{"formula": "SiMe3(NMe2) adsorbed on amorphous Ta2O5 with 4.7 OH per nm²", "case": "coverage 0.79 per nm², intact", "xc": "ωB97M-V//r2SCAN+rVV10", "remark": "not checked against measurements; one small patch, and a learned potential made the glass; the surface is metastable, as it has a lower form; at best metastable, as a reacted form is lower in r2SCAN+rVV10", "adsorption energy, negative when adsorption is favourable [eV]": -1.49}
{"formula": "SiHCl3 on Si-terminated C54 TiSi2(111) with preadsorbed N(CH3)2 (3.7 nm⁻²)", "case": "surface cell area 1.36 nm²", "xc": "optB88-vdW//rev-vdW-DF2", "remark": "the same calculation in rev-vdW-DF2 missed its lab check on clean surfaces", "surface binding energy of the adsorbate, E_b (negative if bound) [eV]": -0.53}
{"formula": "SiH3CH3 on amidinate-precovered (1.3 iPr-amd nm⁻²) Si-terminated CoSi2(111)", "case": "1.49 nm² cell, iPr-amd: N,N'-diisopropylacetamidinate", "xc": "optB88-vdW//rev-vdW-DF2", "remark": "the same calculation in rev-vdW-DF2 missed its lab check on clean surfaces", "surface binding energy of the adsorbate, E_b (negative if bound) [eV]": -0.38}
{"formula": "iPrOH adsorbed on GaN(0001), with OH on three in four of the top Ga atoms and H2O on the rest", "case": "intact molecule, surface coverage 0.95 nm^-2", "xc": "rev-vdW-DF2//r2SCAN+rVV10", "remark": "not checked against measurements; the slab has an unscreened polarization field; the surface is metastable, as it has a lower form", "adsorption energy, negative when adsorption is favourable [eV]": -0.85}
{"formula": "Mo((CH3)3CN)2(N(CH3)2)2 adsorbed on Mo(110) precovered with 9.1 CO per nm²", "case": "1.75 nm² cell", "xc": "optB88-vdW//rev-vdW-DF2", "remark": "the same calculation in rev-vdW-DF2 missed its lab check on clean surfaces", "surface binding energy of the adsorbate, E_b (negative if bound) [eV]": -1.43}
{"formula": "HCOOH adsorbed on aminated monoclinic HfO2(001), with 3.8 bridging NH2 and 3.8 bridging OH per nm²", "case": "intact molecule, surface coverage 0.95 nm^-2", "xc": "HSE06-D3//r2SCAN+rVV10", "remark": "not checked against measurements; the surface is metastable, as it has a lower form; at best metastable, as a reacted form is lower in r2SCAN+rVV10", "adsorption energy, negative when adsorption is favourable [eV]": -0.89}
{"formula": "SiH2Cl2 adsorbed on Si-terminated PtSi(011) (axes b < a < c) precovered with 15.8 Si per nm²", "case": "1.58 nm² cell", "xc": "optB88-vdW//rev-vdW-DF2", "remark": "the same calculation in rev-vdW-DF2 missed its lab check on clean surfaces; the search may have missed a lower arrangement of the layer", "surface binding energy of the adsorbate, E_b (negative if bound) [eV]": -0.51, "E_ads − E_ads(clean surface), positive if weaker [eV]": -0.05}
{"formula": "PH3 adsorbed on fluorinated bixbyite In2O3(111), with 10.1 F per nm²", "case": "coverage 0.56 per nm², intact", "xc": "rev-vdW-DF2//r2SCAN+rVV10", "remark": "not checked against measurements; electrons probably enter the slab's conduction band, so it's sensitive to the cell and method; a lower structure may have been missed; one of several forms of this termination", "adsorption energy, negative when adsorption is favourable [eV]": -0.93}
{"formula": "RhH(CO)4 on CO/Rh(111) at a precoverage of 7.9 CO/nm²", "case": "surface cell area 1.01 nm²", "xc": "RPBE//rev-vdW-DF2", "remark": "the same calculation in rev-vdW-DF2 missed its lab check on clean surfaces; a bond is so stretched that an adsorbate may be little more than its pieces; a ligand is bound by another atom than usual; a pose with a barely broken bond is lower; an adsorbed state may be short-lived", "surface binding energy of the adsorbate, E_b (negative if bound) [eV]": 0.07}
{"formula": "Ir(Me-amd)(CO)2 adsorbed on Ir(111) precovered with 5.6 CO per nm²", "case": "1.61 nm² cell, Me-amd: N,N'-dimethylacetamidinate", "xc": "optB88-vdW//rev-vdW-DF2", "remark": "the same calculation in rev-vdW-DF2 missed its lab check on clean surfaces", "surface binding energy of the adsorbate, E_b (negative if bound) [eV]": -2.53, "E_ads − E_ads(clean surface), positive if weaker [eV]": 0.83}
{"formula": "Al(N(CH3)2)2(acac) adsorbed on Al-terminated Ni2Al3(10-11)", "case": "acac: acetylacetonate", "xc": "rev-vdW-DF2", "remark": "this method missed its lab check", "surface binding energy of the adsorbate, E_b (negative if bound) [eV]": -3.55, "E_form (ref. Al(s), CH4(g), H2O(g), NH3(g), H2(g)) [eV]": 3.25}
{"formula": "adsorbed SiH2Cl2 on a bare β-Si3N4 (10-10) surface", "case": "intact molecule, surface coverage 0.76 nm^-2", "xc": "RPBE-D3//r2SCAN+rVV10", "remark": "not checked against measurements; at best metastable, as a reacted form is lower in r2SCAN+rVV10", "adsorption energy, negative when adsorption is favourable [eV]": -0.95}
{"formula": "EtOH adsorbed on bare Ru(10-10)", "case": "coverage 1.09 per nm², intact", "xc": "rev-vdW-DF2", "remark": "the same calculation in r2SCAN+rVV10 missed its lab check", "adsorption energy, negative when adsorption is favourable [eV]": -1.02}
{"formula": "CH3CH2SH(ads) on the clean (100) face of TaC", "case": "intact molecule, surface coverage 0.78 nm^-2", "xc": "r2SCAN+rVV10", "remark": "this method missed its lab check", "adsorption energy, negative when adsorption is favourable [eV]": -1.11}
{"formula": "Al(CH3CH(CH2)CH3)3 adsorbed on Al/Ni-terminated NiAl(110) precovered with 1.2 iPr-amd per nm²", "case": "1.64 nm² cell, iPr-amd: N,N'-diisopropylacetamidinate", "xc": "RPBE//rev-vdW-DF2", "remark": "the same calculation in rev-vdW-DF2 missed its lab check on clean surfaces; it may split as it lands", "surface binding energy of the adsorbate, E_b (negative if bound) [eV]": 1.03}
{"formula": "WCl5/fluorinated m-ZrO2(-111) (18.0 F nm⁻²)", "case": "intact molecule, surface coverage 0.75 nm^-2", "xc": "ωB97M-V//r2SCAN+rVV10", "remark": "not checked against measurements; the surface is metastable, as it has a lower form; a bond of the surface opens", "adsorption energy, negative when adsorption is favourable [eV]": -1.15}
{"formula": "Mo(CO)6 on bare tetragonal rutile SnO2(110)", "case": "intact molecule, surface coverage 0.78 nm^-2", "xc": "ωB97M-V//r2SCAN+rVV10", "remark": "not checked against measurements; depends on the slab's thickness", "adsorption energy, negative when adsorption is favourable [eV]": -1.25}
{"formula": "Al(C2H5)3 adsorbed on Al/Sc-terminated Al3Sc(111) precovered with 2.5 (MeCp) per nm²", "case": "surface cell area 2.03 nm²", "xc": "rev-vdW-DF2", "remark": "this method missed its lab check on clean surfaces; the surface itself rearranges; may include a further rebuilding of the surface", "surface binding energy of the adsorbate, E_b (negative if bound) [eV]": -0.87}
{"formula": "RuH2(PF3)4 adsorbed on the CH3-precovered Al-terminated RuAl(100) surface (2.5 CH3/nm²)", "case": "surface cell area 1.61 nm²", "xc": "optB88-vdW//rev-vdW-DF2", "remark": "the same calculation in rev-vdW-DF2 missed its lab check on clean surfaces; an adsorbed state may be short-lived", "surface binding energy of the adsorbate, E_b (negative if bound) [eV]": -1.04}
{"formula": "SiH3CH3 adsorbed on the Si-terminated (011) surface of MnP-type RhSi (axes b < a < c) with 12.6 Si per nm² adsorbed beforehand", "case": "surface cell area 1.58 nm²", "xc": "optB88-vdW//rev-vdW-DF2", "remark": "the same calculation in rev-vdW-DF2 missed its lab check on clean surfaces; the search may have missed a lower arrangement of the layer", "surface binding energy of the adsorbate, E_b (negative if bound) [eV]": -0.42}
{"formula": "Si2Cl6 adsorbed on the CO-precovered Si-terminated NiSi2(111) surface (5.2 CO/nm²)", "case": "surface cell area 1.15 nm²", "xc": "RPBE//rev-vdW-DF2", "remark": "the same calculation in rev-vdW-DF2 missed its lab check on clean surfaces", "surface binding energy of the adsorbate, E_b (negative if bound) [eV]": 0.47, "E_ads − E_ads(clean surface), positive if weaker [eV]": 0.09}
{"formula": "atomic N adsorbed on bare Si(111), with adatoms and rest atoms (2×2)", "case": "coverage 0.65 per nm²", "xc": "r2SCAN+rVV10 in VASP", "remark": "this method missed its lab check", "adsorption energy, negative when adsorption is favourable [eV]": -5.17, "adsorption energy relative to ½ N2 [eV]": -0.39}
{"formula": "Cl adsorbed on the Si-terminated (112) surface of tetragonal WSi2 with 7.2 preadsorbed N atoms per nm²", "case": "surface cell area 1.24 nm²", "xc": "RPBE//rev-vdW-DF2", "remark": "the same calculation in rev-vdW-DF2 missed its lab check on clean surfaces; the surface itself rearranges", "surface binding energy of the adsorbate, E_b (negative if bound) [eV]": -3.46, "E_ads − E_ads(clean surface), positive if weaker [eV]": 0.03}
{"formula": "RuCl4 adsorbed on CsCl-type RuSi(110), Ru/Si termination, I precoverage 4.1 nm⁻²", "case": "surface cell area 0.97 nm²", "xc": "RPBE//rev-vdW-DF2", "remark": "the same calculation in rev-vdW-DF2 missed its lab check on clean surfaces; the layer rearranges into a higher form than its reference, and a lower one may exist; an adsorbed state may be short-lived", "surface binding energy of the adsorbate, E_b (negative if bound) [eV]": -0.50, "E_ads − E_ads(clean surface), positive if weaker [eV]": 1.84}
{"formula": "Mo(CO)6 on Ge(100)(2×1) with a single OH and a single H on each dimer, the OH groups aligned on one side of the row", "case": "intact molecule, surface coverage 0.78 nm^-2", "xc": "HSE06-D3//r2SCAN+rVV10", "remark": "not checked against measurements", "adsorption energy, negative when adsorption is favourable [eV]": -0.67}
{"formula": "atomic Cl adsorbate on the Al termination of Al3Ti(110) after preadsorption of C to an areal density of 10.7 atoms/nm²", "case": "surface cell area 1.4 nm²", "xc": "r2SCAN+rVV10//rev-vdW-DF2", "remark": "the same calculation in rev-vdW-DF2 missed its lab check on clean surfaces; the surface itself rearranges; the layer rearranges into a lower form than its reference; the layer has a lower arrangement that the search missed; may include a further rebuilding of the surface", "surface binding energy of the adsorbate, E_b (negative if bound) [eV]": -4.97}
{"formula": "Si2H6 adsorbed on Si-terminated NbSi2(10-12) precovered with 7.8 CH3 per nm²", "case": "1.53 nm² cell", "xc": "optB88-vdW//rev-vdW-DF2", "remark": "the same calculation in rev-vdW-DF2 missed its lab check on clean surfaces; the surface itself rearranges; an adsorbed state may be short-lived; it may split as it lands; may include a further rebuilding of the surface", "surface binding energy of the adsorbate, E_b (negative if bound) [eV]": -0.43}
{"formula": "CH3Br/HfSi(210) (Si termination, lattice parameters b < c < a)", "xc": "RPBE//rev-vdW-DF2", "remark": "the same calculation in rev-vdW-DF2 missed its lab check", "surface binding energy of the adsorbate, E_b (negative if bound) [eV]": -0.31, "formation energy E_f with respect to gaseous CH4, HBr and H2 [eV]": 0.52}
{"formula": "HBr/F-terminated TiN(111), the F filling every site of the would-be next N layer", "case": "intact molecule, surface coverage 1.08 nm^-2", "xc": "vdW-DF2", "remark": "not checked against measurements; an idealized termination", "adsorption energy, negative when adsorption is favourable [eV]": -0.16}
{"formula": "adsorbed Si2Cl6 on rutile TiO2(110) after fluorination to 5.2 terminal plus 5.2 bridging F per nm²", "case": "intact molecule, surface coverage 0.87 nm^-2", "xc": "RPBE-D3//r2SCAN+rVV10", "remark": "not checked against measurements; depends on the slab's thickness; the surface is metastable, as it has a lower form; at best metastable, as a reacted form is lower in r2SCAN+rVV10", "adsorption energy, negative when adsorption is favourable [eV]": -0.44}
{"formula": "CoCp(CO)2 adsorbed on bare wurtzite ZnO(10-10)", "case": "coverage 0.75 per nm², intact", "xc": "ωB97M-V//r2SCAN+rVV10", "remark": "not checked against measurements", "adsorption energy, negative when adsorption is favourable [eV]": -1.92}
{"formula": "SiH2(NHtBu)2 adsorbed on bare Cu2O(111)", "case": "intact molecule, surface coverage 0.81 nm^-2", "xc": "RPBE-D3//r2SCAN+rVV10", "remark": "not checked against measurements; at best metastable, as a reacted form is lower in r2SCAN+rVV10", "adsorption energy, negative when adsorption is favourable [eV]": -2.35}